First-principles data

## a-HfO2/a-SiO2 interface with a nearby oxygen vacancy, 2.0 Å into the amorphous HfO2 from interface 1, total charge 0, reaction: among the atoms of the O vacancy + H2, a step that breaks Hf-H, Hf-O, Hf-H, Hf-O, Hf-O and Hf-H and forms Hf-O, Hf-H, Hf-O, Hf-O, Hf-O, Hf-O, Hf-H, Hf-H and O-Si
HISS + transition-state theory with a kT/h prefactor results
remark: one path at one site in one model; a more direct path may be much lower; may include a change elsewhere in the stack; not checked against measurements
log10(k_rev/s⁻¹) with zero-point energy correction at 125 °C: 7.2
log10(k_rev/s⁻¹) with zero-point energy correction at 400 °C: 9.8

## the reaction CF2O* → CF2* + O* on Mo(110)
RPBE//rev-vdW-DF2 results
remark: not checked against measurements
energy of reaction with all species adsorbed separately: -0.95 eV

## dicobalt hexacarbonyl tert-butylacetylene adsorbed on bare monoclinic ZrO2(-111), coverage 0.75 per nm², reacted: 2 of its O on 1 Zr, 1 of its Co on 1 O, rearranged, and in the adsorbate 1 Co-C bond opened and 1 C-C and 1 Co-C bonds formed
ωB97M-V//r2SCAN+rVV10 results
remark: not checked against measurements; other products may be lower
adsorption energy of the reacted state relative to the gas-phase molecule (negative if exothermic): -2.05 eV

## the reaction RuOF* → RuO* + F* on Ru(0001) precovered with 13.8 Zn per nm², 1.02 nm² cell
harmonic transition-state theory on rev-vdW-DF2 results
remark: this method missed its lab check on clean surfaces' barriers
lg(k_fwd/s⁻¹) at 200 °C: 11.0
lg(k_fwd/s⁻¹) at 300 °C: 11.3
lg(k_fwd/s⁻¹) at 400 °C: 11.6